Calculated properties

r2SCAN predicts that Sr2Cu3S4O in Imm2, no. 44 (remark: doubtful: the cell and its end members may not have kept one structure) has a mixing energy relative to Sr2Cu3O5 and Sr2Cu3S5 in the Immm structure of 90.40 meV/atom.